First-principles data

* 3C-SiC (F-43m) containing 3.0×10²¹ cm⁻³ of substitutional N_Si (6.25% of the Si sublattice), neutral impurities periodically arranged on sites of 3m symmetry, undoped crystal's r2SCAN cell dimensions, no spin-orbit interaction: LAK on r2SCAN geometries (remark: not checked against measurements; the valence band edge is ill-defined) theoretical ⟨E⟩ − E_v of the minority-spin impurity band in the bandgap 0.35 eV, theoretical lower edge of the spin-down (minority) in-gap impurity band relative to E_V -0.12 eV, theoretical upper edge of the minority-spin impurity band in the gap, measured from the valence band maximum 0.81 eV, percentage occupancy of the spin-down (minority) impurity band in the gap 100 %, dopant (N) contribution to the spin-minority defect band in the gap 26 %, combined contribution of the sites adjacent to the N dopant to the spin-minority defect band in the gap 27 %